{"formula": "NH2-terminated α-cristobalite SiO2(101) (4.9 NH2/nm²)", "case": "band of the N-C stretch of CH3 bonded to N (mixed with the N-C stretch of CH2 bonded to C and N; C-C stretch of CH3 bonded to C; the higher in wavenumber of 2 such; one mode per cell) at the reacting site after the step N-H* + Hf(NEtMe)4 → N-Hf(NEtMe)3* + HNEtMe, cell area 1.6 nm²", "xc": "PBEsol", "remark": "not checked against measurements; one of several forms of this termination; the product may have lower forms; rough, from few k-points", "sum of the two in-plane components of the infrared intensity per cell [km/mol]": 40}